When the reaction Hf-O + NH3 → Hf-NH2 + H-O of one molecule with one Hf-O bond in amorphous HfO2 (at one 2.2 Å bond picked as typical, with the attacked Hf bonded to 6 O, and the leaving O to 4 Hf at angles of 99°, 102° and 105° to the bond) is calculated with r²SCAN+rVV10 (remark: a learned potential made the glass; other bonds change too), the ΔZPE of the pre-reaction complex (vs. free molecule + bare glass) is 0.15 eV.
When the reaction B2H6 → B2H5* + H* (opening one of the surface's Si-Si bonds) on 2×1-reconstructed Si(100) with both atoms of each dimer terminated by one Cl apiece (slab cell with a surface area of 1.18 nm²) is calculated with rev-vdW-DF2//r²SCAN+rVV10 (remark: not checked against measurements), the energy of the adsorbed products relative to the separated reactants is 0.87 eV.